First-principles data

Ag1 Cu2 Nb1 Se4 (103) (P-42m) / r2SCAN meta-GGA (remark: may be polar) / surface energy per unit area: 0.55 J/m²
O1 Rh1 Zr3 (Cmcm) / r2SCAN meta-GGA / calculated energy band gap: 0.00 eV
CdI2-type GeS2 / a model fitted to full electron-phonon transport (PBEsol, on bands fitted to HSE06's) / n-type PF_max (averaged over directions, model fitted to full electron-phonon matrix elements): 16 μW/(cm K²)
F1 O1 Ti1 (P4/mmm) / r²SCAN+DMFT at 600 K with no U on the anions, paramagnetic / lowest plasmon energy ħω_p from DMFT (highest-conductivity or averaged polarization): 2.79 eV
Cu2 Zn1 Zr1 (Fm-3m) / PBEsol with the coupling to phonons / Sommerfeld coefficient: 4.06 mJ/(mol K²)
Mg2CdSeS2 (Cmc21) / r²SCAN+rVV10 / enthalpy of formation: -1.32 eV atom⁻¹
Al1 Cu1 Hg2 Te4 (I-4), temperature: 300 / derived from AMSET without the carriers' screening of phonons (r²SCAN's bands fitted to HSE06's, with spin-orbit coupling), and from the phonons' Boltzmann equation (r²SCAN+rVV10) / figure of merit zT at 900 K and optimal hole doping, with κl scaled from its 300 K value: 1.894
Ca1 Mg3 Zn1 (P21/m) / phonons alone in r²SCAN, at 300 K / electron MFP at room temperature (r²SCAN, incl. SOC correction if any): 12.1 nm / phonon-limited electrical resistivity at room temperature: 13.43 μΩ-cm